compound & symmetry & system & method & remark & substitutional energy [eV] \\
\hline
ordered In₀.₅Ga₀.₅P₀.₃₇₅As₀.₆₂₅ & Pm, No. 6 & carbon dopant on an arsenic site (C_As) (site 3 of 5), 1 out of 10 & PBEsol & doubtful & 2.60 \\